DFT results

Sn2Si4C5Ge (P3m1), point defect Bi_Si (site 4 of 4), 6.25% Bi by LAK → density of states N(E) averaged over approximately EF ± 0.4 eV 0.073 states/eV per atom
In2B2AsP3 (Fmm2) by MACE-MPA-0 (machine-learned potential) (remark: doubtful: it relaxed to a cell whose proportions differ from the given one's by over 8%) → Voigt–Reuss–Hill shear modulus 21.66 GPa, E_VRH 59.20 GPa, maximum zone-centre phonon frequency ω_max of the modelled cell 461.0 cm^-1, excess enthalpy over a mechanical mixture of P-4m2 InBAs2 and P-4m2 InBP2 -11.42 meV atom⁻¹, Voigt-Reuss-Hill Poisson ratio ν_VRH 0.367, HV (empirical estimate) 3.270 GPa
Ti2SiGe (Pmmm) by DFT-PBE (remark: doubtful: it includes the strain energy of another functional's geometry) → heat of formation -0.5 eV per atom
GaAl2P3 (I-4m2) by PW91 → calculated band gap 1.6 eV
Fe4Co (I4/m), neutral point defect O_i, 25-atom cell by DFT-HSE06 → net magnetic moment of the simulation cell (spin only) 66.29 μB, highest spin magnetic moment among all atomic sites 3.080 μB
SnMoS4 (Cm), nanosheet, 1 layer by DFT (LDA) → WF 6.1 eV
Hf2Nb2C2PN (I4/mmm), neutral point defect N_P, 32-atom cell by DFT-r2SCAN → mean outward relaxation of the nearest neighbours around the defect -0.141 Å, largest host-atom relaxation distance 0.168 Å
silver(I) nitrite (AgNO2) (Imm2), neutral point defect V_N, 32-atom cell by rev-vdW-DF2 → calculated HOMO-LUMO gap 0.095 eV
Hf2TiC3 (I4/mmm), neutral point defect V_C (next to 2 Hf and 4 Ti), 30-atom cell by DFT-PBEsol → density of states N(E) averaged over approximately EF ± 0.4 eV 0.212 states/eV per atom
Ni3Sn2Bi2 (C2/m), (001) surface, 5.2 Å film by DFT-PBEsol → WF 4.1 eV
CrF3 (R-3c) by DFT-PBEsol → highest spin magnetic moment among all atomic sites 2.819 μB; vs measured: ordered moment = 3 μB (for Cr, 4.2 K)
MgZnSe2 (R3m), (11-20) facet, 4.0 Å film by HSE06@PBE → calculated direct band gap 3.747 eV
In2Al5Ga3N10 (Pm) by DFT-PBEsol → electron effective mass 0.27 m_0
In3AsP2 (P4mm) by DFT-PBEsol → D(EF) 0.368 states/eV per atom
trigonal caesium antimony bromide, point defect Ge_Sb, 1 in 4 by PBE+D3(BJ) (remark: doubtful: it includes the strain energy of another functional's geometry) → energy of substitution 0.5 eV
Al4As3Sb (R3m), (11-20) surface, 4.1 Å film by DFT-PBE → mean distance to the closest neighbouring atom 2.449 Å, slab thickness d between the centres of the outermost atoms 3.032 Å, smallest interatomic separation 2.414 Å